Calculated properties

Q: What does LDA give for a neutral Ga vacancy (site 2 of 7) in Ga7P3AsSb3 [P1] (42-atom cell)?
A: The calculated energy gap between occupied and unoccupied states is 0.000 eV.

Task: estimate the PBEsol+DMFT result for a Cu_Zn center in ordered Cd0.5Zn0.5S0.75Se0.25 [Fmm2, No. 42] (x_Cu = 10%).
Answer: largest long-lived d-shell local moment in the paramagnetic state 0.009 μB and largest instantaneous d-shell magnetic moment 0.193 μB

Q: What does LDA give for Nb2Co2In (100) [P4/mbm, No. 127] (thickness t = 3.5 Å) (remark: doubtful: it includes the strain energy of another functional's geometry)?
A: The surface formation energy is 2.6 J/m².

Q: What does r2SCAN give for Ga4Al2PBi5 [R3, No. 146]?
A: The N(E) within ~0.4 eV of E_F is 0.062 states/eV per atom.

Q: What does PBEsol give for YAg2In [Fm-3m, No. 225]?
A: The calculated band gap is 0.0 eV.

Q: What does r2SCAN give for Pt substituting for Ni in NiGa5 [I4/mcm] (1 in 4) (remark: doubtful)?
A: The N(E) within ~0.4 eV of E_F is 0.214 states/eV per atom.

Q: What does r2SCAN give for ordered Hf0.5Zr0.5IrSb [P-42m, No. 111]?
A: The enthalpy of formation is -0.8 eV/atom.

Q: What does SG4 give for a (11-20) film of InAu2SbBi2 (about 9 Å thick (on the ordered crystal's own axes), with Sn for the outermost In)?
A: The work function φ is 4.1 eV.

Task: estimate the PBEsol result for ordered Mg0.75Zn0.25Ga [Immm, No. 71].
Answer: lowest optical phonon frequency at Γ (imaginary shown as negative) 35.67 1/cm

Task: estimate the HSE06 result for Sc2Al4As5Se [C2, No. 5].
Answer: enthalpy of formation -0.7 eV/atom

Task: estimate the SCAN result for KMgSbBr6 [P312, No. 149].
Answer: enthalpy of formation -1.4 eV/atom

Task: estimate the PET-OMat-S (machine-learned potential) result for Fe4Co3Pd [I41/amd, No. 141].
Answer: lowest optical phonon frequency at Γ (imaginary shown as negative) 51.67 1/cm

Q: What does r2SCAN give for a Ru_Ta center (6-fold site) in LiSrHTa2O7 [Ama2, No. 40] (x_Ru = 12.5%) (remark: doubtful: two programs disagree under PBEsol)?
A: The largest local spin magnetic moment μ_spin is 1.689 μB.

Task: estimate the PET-OMat-S (machine-learned potential) result for CdBiSb (11-20) [P3m1, No. 156] (thickness t = 10.6 Å).
Answer: surface formation energy 0.3 J/m²

Task: estimate the HSE03 result for TiMoAl2 (010) [Imm2, No. 44] (thickness t = 8.4 Å).
Answer: work function φ 4.3 eV

Task: estimate the r2SCAN result for TiPt2Zn2 (100) [C2/m, No. 12] (thickness t = 9.2 Å).
Answer: work function φ 4.3 eV